{"compound": "Na3BiO4", "space_group": "P2/c, No. 13", "system": "Ag_Na defect (site 3 of 3), 1 out of 12", "method": "PET-OMat-S (machine-learned potential)", "substitution energy [eV]": 2.7}
{"compound": "TaSi4C5", "space_group": "P3m1", "system": "B substituting for C (site 3 of 5), 1 in 20", "method": "r²SCAN", "substitution energy [eV]": 1.3}
{"compound": "Zr2CN", "space_group": "Pmmm, No. 47", "system": "O_N defect, +3% biaxial strain in the (100) plane (cubic {110}), 1 in 8 substituted", "method": "r²SCAN", "substitution energy [eV]": -1.8}
{"compound": "Hf2TiC3", "space_group": "I4/mmm, No. 139", "system": "N_C defect (next to 5 Hf and 1 Ti), 1 out of 15", "method": "r²SCAN", "remark": "doubtful", "substitution energy [eV]": -2.3}
{"compound": "cinnabar (mercury sulfide)", "space_group": "P3221, No. 154", "system": "Sb_S defect, 1 out of 12", "method": "PBEsol+D3", "remark": "doubtful: it includes the strain energy of another functional's geometry", "substitution energy [eV]": 1.6}
{"compound": "ordered CdIn0.5Ga1.5O4", "space_group": "R-3m, No. 166", "system": "N_O defect (next to 1 Cd and 3 Ga), 1 out of 16", "method": "GGA-PBEsol", "substitution energy [eV]": 4.9}
{"compound": "wurtzite cadmium sulfide", "system": "Mg_Cd defect, 1 out of 18", "method": "r²SCAN", "substitution energy [eV]": -1.7}
{"compound": "ordered Ge0.125Si0.875", "space_group": "R3, No. 146", "system": "Al_Ge defect, 1 out of 4", "method": "DFT-LDA", "remark": "doubtful: it includes the strain energy of another functional's geometry", "substitution energy [eV]": 0.3}